DFT-r2SCAN gives Ba₃Au₄Ge₂ (C2/m) a width of the energy range where the principal components of Re ε differ in sign of 0.24 eV and a mean imaginary part of the interband dielectric function from 800 to 2500 nm of 34.
DFT-r2SCAN predicts that HfZrS (C2/m) has a nearest-neighbour Hf–S distance of 2.58 Å and a nearest-neighbour Zr–S distance of 2.60 Å.
DFT-r2SCAN gives YIrGa₄ (Pmma) a volume-specific absorption cross-section σ_abs/V of a small sphere in H₂O (400–700 nm) of 10 μm²/μm³ and a volume-specific absorption cross-section σ_abs/V of a small sphere in H₂O (700–1350 nm) of 2.8 μm²/μm³.
r²SCAN shifted to the HSE06 gap predicts that Ba₄PdTi₂O₁₀ (Cmce) has an E_onset (direct absorption, α = 1/μm) of 3.78 eV, a theoretical absorption onset relative to the band gap of 0.17 eV, an E_onset (direct absorption, α = 10/μm) of 4.23 eV, a 589 nm absorption coefficient due to k-conserving transitions of 0.00 per μm and a η_max of an ideal 0.5 μm thick solar cell (direct transitions only) of 0.3 %.
r²SCAN+U gives MgMn₆Nb₄O₁₈ (P3) a hole effective density of states (Nv) at room temperature of 5e+20 cm^-3, an energy separation to the next valence band of the same spin of 0.27 eV and an energy distance to the opposite-spin VBM of 0.11 eV.
DFT-r2SCAN predicts that defect chalcopyrite CdAl₂S₄ has an in-plane electron effective mass m*_ab of 0.27 m₀ and a m_e*[001] of 0.39 m₀.
r²SCAN+rVV10 predicts that GaBr₃ (P2₁/c) has a m_h* along b of 2.3 m₀, a hole band mass in a direction inclined at 2° to [001] of 2.6 m₀ and a hole effective mass at 2° from the a* axis of 8.4 m₀.
DFT-r2SCAN predicts that MgNi3Si2 (P6/mmm) has a bulk modulus of elasticity of 155 GPa.